VASP (mBJ) gives Al$_{3}$GaAs$_{4}$ with a thickness of 1 µm and a doping concentration of 1 × 10¹⁵ cm⁻³ (remark: an upper limit) a log10 of the tunnelling current at breakdown of -20 A/cm². HSE06 gives Ge$_{3}$SiO$_{8}$ in P3$_{2}$21, no. 154 a calculated band gap of 5.85 eV. r2SCAN predicts that AgCdSb2O7 in Imma has a formation energy of -1.27 eV/atom. VASP (RPBE) predicts that Rh3Cu/Ru(0001) at +1.5% strain, 250 °C has a d-band centre of -1.63 eV, a lowest exchange energy with the second layer of 0.67 eV, a CO adsorption energy of -1.54 eV and a C-O stretch of atop CO of 2022 cm⁻¹.